When an In atom (bonded to 6 O; 3.91 Å from the defect) at an O vacancy holding one H (charge -1; as H on metal; the missing O was bonded to 3 In; nearest metals In at 1.9 Å, In at 2.0 Å, In at 2.4 Å, In at 3.0 Å and Ga at 3.5 Å) in amorphous indium gallium zinc oxide with an atomic ratio of In:Ga:Zn = 3:2:1 is calculated with r²SCAN (remark: such values missed their lab check, which had only other elements; a learned potential made the glass; metals trap two of the electrons, and in HSE06 such forms are almost never as stable as charge +1; the sign means little, as η is near 1), the ¹¹⁵In quadrupole coupling C_Q (eQV_zz/h) is -128 MHz and the EFG asymmetry parameter η is 0.94.
When the aqueous-phase reaction Si(C6H5)(OH)2-OSiH3 + F⁻ breaking the Si-O bond (cluster model of a low-k film or silane monolayer) (1 M etchant, 3 more waters treated explicitly, associative channel) is calculated with LC-ωPBE-D3(BJ)/SMD//B3LYP-D4 (remark: this method missed its lab check), the complexation free energy at 25 °C (reactant complex minus separated reactants) is 14.9 kJ mol⁻¹, the ΔG of TS1 for Si-F bond formation at 25 °C with respect to the separate reactants is 38.6 kJ mol⁻¹, the Gibbs free energy of the intermediate (adduct) relative to the separated reactants at 25 °C is 37.2 kJ mol⁻¹, the Gibbs free energy of TS2 (Si–O bond cleavage) relative to the separated reactants at 25 °C is 66.6 kJ mol⁻¹ and the ΔGPC relative to isolated reactants (T = 25 °C) is 39.2 kJ mol⁻¹.
When a Cl atom (bonded to 2 Zn of the surface) of reacted ZrCl4 (split into Cl3F2Zr (with F2 from the slab, on O and Zn) and Cl (on Zn)) on fluorinated wurtzite ZnO(10-10) slab, 11.9 F per nm² (coverage 0.75 × 10¹⁴ cm⁻²) is calculated with PBEsol ΔSCF on r2SCAN+rVV10 geometries (remark: its lab check passed, but had no case like this; the surface is metastable, as it has a lower form; other products may be lower), the Cl 2p3/2 BE (vs. E_vac of the adsorbate-free surface, one-point calibration to experiment) is 205.64 eV.
We ran harmonic transition-state theory on optB88-vdW//rev-vdW-DF2 on the reaction Al(CH3)3F* + RuF4* → Al(CH3)2F* + Ru(CH3)F4* on Al/Ru-terminated RuAl(110) (remark: the same calculation in rev-vdW-DF2 missed its lab check on barriers; a bond is so stretched that an adsorbate may be little more than its pieces; the path may not begin at the reactant's pose; further bonds break past the saddle) and found that its log10(kf/s⁻¹) at 200 °C, per site at unit coverages is 3.8, its log10(kf/s⁻¹) at 300 °C, per site at unit coverages is 5.5 and its log10(kf/s⁻¹) at 400 °C, per site at unit coverages is 6.7.
When an ordered monolayer of the phosphonic acid C10H6F17O3P (R-PO(OH)2 → RPO3H* + ½ H2, R = 1H,1H,2H,2H-perfluorodecyl) on bare Ir(111) (2.62 molecules per nm², 1 per cell) is calculated with BEEF-vdW on rev-vdW-DF2 geometries (remark: this kind of calculation missed its lab check; such changes were mostly too negative), the work function shift ΔΦ on coating is -1.21 eV.
We ran HSE06 on interstitial O near the interface of Si2N2O on Si(001) (1.8 Å into the Si from interface 2, bonded to 2 Si at charge 0, bonded to 2 Si at charge -2) (remark: one site in one model; this method missed its lab check) and found that its effective U for charge state -1 is -3.04 eV.
We ran rev-vdW-DF2 on the reaction Pt(Cp)* + H* → Pt* + CpH* on Pt(111) (remark: the saddle is only one stage's, and another may be higher; DFT didn't follow the whole path) and found that its r(Pt···C) of the scissile bond in the transition structure is 2.14 angstrom, its TS C···H distance (bond formation) is 1.80 angstrom, its abs(ν_imag) at the TS, rigid slab is 125 cm-1, its total net Bader charge of the adsorbed species in the TS geometry is 0.22 e and its zero-point energy correction to the forward activation energy is -0.02 eV.
We ran PBEsol on GB diffusion of B in the Σ5 (210)[001] symmetric tilt GB of fcc Rh (remark: the same calculation in r2SCAN missed its lab check) and found that its Ea along [001], with any defect formation energy included is 1.46 eV, its Ea along [1-20], with any defect formation energy included is 1.96 eV, its change in diffusion activation energy from bulk to boundary (direction of lowest activation energy) is -0.84 eV and its activation energy of the triple product sδD_gb minus that of bulk diffusion (easiest direction) is -2.12 eV.
We ran r²SCAN on a Zn atom (with a share of the trapped electrons; neighbours O at 1.99, 2.00 and 2.12 Å; nearest metal Ga at 2.43 Å; 2.71 Å from the defect) at interstitial H (charge -1; as a hydroxyl; nearest metals Zn at 2.4 Å, Zn at 2.6 Å, Zn at 2.7 Å, Zn at 2.7 Å and Zn at 2.7 Å) in amorphous Ga-Zn oxide (Ga:Zn = 1:5) (remark: such values missed their lab check; a learned potential made the glass; metals trap two of the electrons, and in HSE06 such forms are almost never as stable as charge +1; includes a lasting rearrangement of the glass) and found that its QCC C_Q for Zn-67 is -21.2 MHz and its EFG asymmetry parameter η is 0.83.
We ran r2SCAN+rVV10 on rescaled r2SCAN geometries on O at a vacancy trap on the N sublattice of cubic ZrN [Fm-3m] (oxygen with 6 Zr in its first coordination shell) (remark: not checked against measurements) and found that its Eb of interstitial O to the vacancy (no ZPE, Eb > 0 for attraction) is 4.09 eV and its energy released when the vacancy captures an interstitial O atom (positive if exothermic, with r²SCAN zero-point correction) is 4.15 eV.
When the Si_Hf–N_O complex in ordered Hf0.5Zr0.5O2 [Pc] (polar orthorhombic phase, Hf and Zr in alternate (001) planes, charge 0, spin 1/2, on the O site with 2 Hf and 1 Zr at a mean 2.11 Å, about C1 symmetry, nucleus: Hf with 6 O at 2.10 to 2.22 Å and 1 N at 2.25 Å, 2.25 Å from the atom with the most spin) is calculated with PBEsol on HSE06 geometries (remark: this charge is never the stable one; the isotropic part lacks core polarization), the ¹⁷⁷Hf Fermi contact hyperfine interaction is -16.3 MHz and the ¹⁷⁷Hf dipolar HFC A_dip (A∥ = A_iso + 2A_dip) is -0.45 MHz.
We ran HSE06 on r2SCAN geometries on an O atom (bonded to 3 Ga and 1 Zn; 2.43 Å from the defect) at an O vacancy holding one H (charge -1; as H on metal; the missing O was bonded to 2 In and 1 Zn; nearest metals In at 1.8 Å, In at 1.9 Å, Zn at 2.2 Å, Ga at 2.8 Å and Ga at 3.0 Å) in am-InGaZnO4 (remark: such values missed their lab check; a learned potential made the glass; the structure isn't a minimum in HSE06; it may ionize in a larger cell; metals trap two of the electrons, and in HSE06 such forms are almost never as stable as charge +1) and found that its C_Q(¹⁷O) is 3.69 MHz.